First-principles data

## HfGeS (P4/nmm), (100) surface, 5.4 Å film
r²SCAN results
remark: doubtful: it includes the strain energy of another functional's geometry
surface formation energy: 1.5 J m⁻²

## monoclinic Co4Ni8Cu(100) surface (C2/m, No. 12), 7.7-Å-thick slab
EAM (force field) results
surface formation energy: 2.2 J m⁻²

## trigonal tellurium(0001) surface, 4.0-Å-thick slab
BLYP results
remark: doubtful: it includes the strain energy of another functional's geometry
surface formation energy: 0.4 J m⁻²

## orthorhombic PdNi3B2(110) surface (Fmm2, No. 42), 5.6-Å-thick slab
HSE06 results
remark: doubtful: it includes the strain energy of another functional's geometry
surface formation energy: 2.0 J m⁻²